{"compound": "a-SiO2 (4.1 OH/nm²)", "system": "reaction [C11H19O2]* + HfCp(NMe2)3 → NMe2* + [C11H19O2]Hf(C5H5)(NMe2)2* (HfCp(NMe2)3 = (cyclopentadienyl)tris(dimethylamido)hafnium) at a full inhibitor layer of 2,2,6,6-tetramethyl-3,5-heptanedione (enol) (bound by Hthd + OH* → C11H19O2* + H2O; 1.4 per nm²), less one molecule per cell,, at a gas pressure of 10 Pa, in a 1.45 nm² simulation cell", "method": "transition-state theory on ωB97M-V//r2SCAN+rVV10", "remark": "not checked against measurements; an unconfirmed saddle; one patch of a glass that a learned potential made; other bonds change too; the slab has a lower form; with estimated vibrations", "base-10 logarithm of the per-site net rate in s⁻¹ at 150 °C, assuming no competing reactions": -25.2, "base-10 logarithm of the per-site net rate in s⁻¹ at 250 °C, assuming no competing reactions": -21.3, "base-10 logarithm of the per-site net rate in s⁻¹ at 350 °C, assuming no competing reactions": -18.7}
{"compound": "amorphous Si3N4 with 4.3 NH2 and 4.3 NH per nm²", "system": "reaction Ru(C6H6)(chd) → Ru(C6H6)* + chd (Ru(C6H6)(chd) = (benzene)(1,3-cyclohexadiene)ruthenium) at a full inhibitor layer of acetic acid (bound by AcOH + NH2* → C2H3O2* + NH3; 4.3 per nm²), 1.16 nm² cell, gas at 10 Pa", "method": "transition-state theory on optB88-vdW//r2SCAN+rVV10", "remark": "not checked against measurements; from a constrained structure, not a true saddle; its edge-sharing tetrahedra may be unusually reactive; one patch of a glass that a learned potential made; the constraint may raise the top; the slab has a lower form; the true top may be higher; with estimated vibrations", "base-10 logarithm of the per-site net rate in s⁻¹ at 150 °C, assuming no competing reactions": -33.8, "base-10 logarithm of the per-site net rate in s⁻¹ at 250 °C, assuming no competing reactions": -27.5, "base-10 logarithm of the per-site net rate in s⁻¹ at 350 °C, assuming no competing reactions": -23.2}
{"compound": "clean Ru(0001) surface", "system": "reaction SiMe3(NHSiMe3) → hmds* + H* (by N-H scission; SiMe3(NHSiMe3) = hexamethyldisilazane), at a gas pressure of 10 Pa, in a 1.01 nm² simulation cell", "method": "transition-state theory on rev-vdW-DF2//r2SCAN+rVV10", "remark": "this method missed its lab check on sticking probabilities; assumes that the H is carried off; with estimated vibrations", "base-10 logarithm of the per-site net rate in s⁻¹ at 150 °C, assuming no competing reactions": -4.9, "base-10 logarithm of the per-site net rate in s⁻¹ at 250 °C, assuming no competing reactions": -4.5, "base-10 logarithm of the per-site net rate in s⁻¹ at 350 °C, assuming no competing reactions": -4.3, "base-10 logarithm of the per-site net rate in s⁻¹ at 450 °C, assuming no competing reactions": -4.0}
{"compound": "bare W(110)", "system": "reaction Hf(NEtMe)4 → C12H31HfN4* + H* (by C-H scission; Hf(NEtMe)4 = tetrakis(ethylmethylamido)hafnium) at a full inhibitor layer of butanal (bound by butanal → C4H7O* + ½ H2; 4.0 per nm²), less one molecule per cell,, 1.48 nm² cell, gas at 10 Pa", "method": "transition-state theory on optB88-vdW//r2SCAN+rVV10", "remark": "not checked against measurements; a product has no bond to the surface, and might desorb; assumes that the H is carried off; with estimated vibrations", "base-10 logarithm of the per-site net rate in s⁻¹ at 150 °C, assuming no competing reactions": -0.3, "base-10 logarithm of the per-site net rate in s⁻¹ at 250 °C, assuming no competing reactions": -1.6, "base-10 logarithm of the per-site net rate in s⁻¹ at 350 °C, assuming no competing reactions": -2.5}